First-principles data

Compound, Symmetry, System, Method, Remark, Result
BiMgZnAlTe2, P3m1, (11-20) surface, r2SCAN+rVV10, -, surface energy per unit area 0.48 J m⁻²
ScZr3N, Pm-3m, -, r2SCAN meta-GGA, -, enthalpy of formation -0.77 eV/atom
ordered GaGeSe0.5S0.5, P3m1, -, "r2SCAN+D4 with independent particles and HSE06's gap, where absorption reaches 1 per μm", 0.48 eV above the gap, photon energy at which the absorption coefficient reaches 1 μm⁻¹ 1.35 eV
(11-1) Ti3SrO7 surface, P21/m, -, r2SCAN meta-GGA, -, surface energy per unit area 0.98 J m⁻²
(11-22) GaZn3Mg2 surface, P63/mmc, -, r2SCAN meta-GGA, -, surface energy per unit area 0.83 J m⁻²
(0001) ordered MgW0.5Mo0.5N2 surface, P-6m2, -, r2SCAN meta-GGA, may be polar, surface energy per unit area 3.68 J m⁻²
In4Te2S, Pnnm, "temperature: 600, bands: hse06, doping: 19", "Boltzmann transport at a constant relaxation time (r2SCAN's bands fitted to HSE06's, with spin-orbit coupling)", -, "thermopower at n = 10¹⁹ cm⁻³ and T = 600 K within the constant scattering time approximation -269 uV/K; electron inertial (conductivity) effective mass at 600 K for n = 10¹⁹ cm⁻³ 0.27 m_e; N_v*K* for 10¹⁹ electrons/cm³ at T = 600 K 1.8; (S²σ)_max for electron doping (CRTA, τ = 10 fs, T = 600 K) 10.2 μW/(cm K²); maximum n-type power factor along the best axis at 600 K (τ = 10 fs) 14.0 μW/(cm K²); thermoelectric power factor (PF) anisotropy ratio, best/worst axis, with electron doping optimized for the best axis (T = 600 K) 2.5"
LiNO3, R-3c, -, HSE06 hybrid DFT, -, theoretical smallest direct gap 5.48 eV
(210) ZnLa2O4 surface, Pnma, -, r2SCAN meta-GGA, -, valence band maximum below the vacuum level 4.94 eV
NiGeO3, R-3, -, r2SCAN+U+rVV10, -, B_0 221 GPa
NaBi3S5, P-1, -, r2SCAN+rVV10, -, enthalpy of formation -0.62 eV/atom
HgSbAs, R3m, -, r2SCAN+rVV10, -, modulus of rigidity 10 GPa; Young's modulus 26 GPa